HISS predicts that a (100)-oriented film of NiScC₂ (~8 Å thick, outermost Ni replaced by Co) has a DOS within ~0.2 eV of EF of 0.230 states/eV per atom.
HSEsol predicts that the (0 1 0) face of Ti₃Zr₂Ge₄ (space group P2₁/c) (3.4 Å thin film) has a DOS within ~0.2 eV of EF of 0.635 states/eV per atom.
r2SCAN+SOC gives the (0 0 1) face of Ga₂InPd₈ (space group Immm) (12.1 Å thin film) a DOS within ~0.2 eV of EF of 0.343 states/eV per atom.
vdW-DF2 gives the (101̄0) face of InCuSc (space group P6̄2m) (19.0 Å thin film) (remark: doubtful) a DOS within ~0.2 eV of EF of 0.623 states/eV per atom.
HSE06 gives the (1 0 1) face of Ti₆CBi₂ (space group I4/mmm) (9.7 Å thin film) a DOS within ~0.2 eV of EF of 0.802 states/eV per atom.
HSE06 gives the (1 0 0) face of SnNi₂Hf₂ (space group P4₂/mnm) (14.0 Å thin film) a DOS within ~0.2 eV of EF of 0.438 states/eV per atom.
r2SCAN+SOC predicts that the (112̄0) face of AlZnSrBa (space group R3m) (6.7 Å thin film) has a DOS within ~0.2 eV of EF of 1.096 states/eV per atom.
BEEF-vdW predicts that the (1 0 0) face of CuRbCl₃ (space group I4/mcm) (10.5 Å thin film) (remark: doubtful: the k-mesh, or the interpolation on it, may be too coarse) has a DOS within ~0.2 eV of EF of 0.105 states/eV per atom.
HSE12s predicts that the (1 1 0) face of Ni₂Co₃Fe (space group C2/m) (9.6 Å thin film) (remark: doubtful: the run may have ended in a false, metastable or unconverged electronic or spin state) has a DOS within ~0.2 eV of EF of 0.132 states/eV per atom, a spin polarization near EF of 44.44 % and a maximum local spin moment of 3.408 μB.
HISS gives the (101̄1) face of In₄PdPt₂ (space group R3̄m) (10.8 Å thin film) (remark: doubtful: the k-mesh, or the interpolation on it, may be too coarse) a DOS within ~0.2 eV of EF of 0.334 states/eV per atom.
HSE06 gives the (0 1 0) face of In₅ZnPd₆ (space group C2/m) (20.5 Å thin film) a DOS within ~0.2 eV of EF of 0.302 states/eV per atom.
vdW-DF3-opt2 predicts that the (112̄0) face of ZrHfAsP (space group P3̄m1) (9.2 Å thin film) has a DOS within ~0.2 eV of EF of 0.486 states/eV per atom.
HSEsol gives the (101̄0) face of Al₂Fe₃Ge (space group P6₃/mmc) (4.2 Å thin film) a DOS within ~0.2 eV of EF of 0.155 states/eV per atom, a spin polarization near EF of 36.06 % and a maximum local spin moment of 2.921 μB.
HSE06 predicts that the (110) surface of NbRuCu (space group I4mm) (9.1 Å film) has a DOS within ~0.2 eV of EF of 0.479 states/eV per atom.
vdW-DF-cx gives GaCoZr (space group P6̄2m) a DOS within ~0.2 eV of EF of 0.698 states/eV per atom.
r2SCAN predicts that a (101̄0)-oriented film of Zn₂Cu₃Mg (~11 Å thick, outermost Cu replaced by Ni) has a DOS within ~0.2 eV of EF of 0.388 states/eV per atom.
HSE06 predicts that the (1 1 0) face of Nb₄Ta₅Zr (space group P4/mmm) (9.3 Å thin film) has a DOS within ~0.2 eV of EF of 0.950 states/eV per atom.
PBEsol predicts that the (1 1 0) face of AgCaBa₄ (space group P4/mmm) (8.7 Å thin film) has a DOS within ~0.2 eV of EF of 1.431 states/eV per atom.
HSE06 gives the (010) surface of Y6Au5Sn (space group Cmmm) (7.6 Å film) a DOS within ~0.2 eV of EF of 0.589 states/eV per atom.
rev-vdW-DF2 gives Mo₂GeSi₃ (space group P4mm) a DOS within ~0.2 eV of EF of 0.098 states/eV per atom.
HISS gives the (0001) face of Ni₃Mn (space group P6₃/mmc) (8.1 Å thin film) a DOS within ~0.2 eV of EF of 0.275 states/eV per atom, a spin polarization near EF of -16.00 % and a maximum local spin moment of 4.353 μB.
HSE06 gives Co₂La₂Ge₂N (space group C2/m) a DOS within ~0.2 eV of EF of 0.591 states/eV per atom.
r2SCAN+rVV10 predicts that the (112̄0) face of BiNiTe (space group P3m1) (4.0 Å thin film) (remark: doubtful) has a DOS within ~0.2 eV of EF of 0.844 states/eV per atom.
r2SCAN+SOC predicts that the (0 0 1) face of InAg₃La₃ (space group P1̄) (14.6 Å thin film) has a DOS within ~0.2 eV of EF of 0.909 states/eV per atom.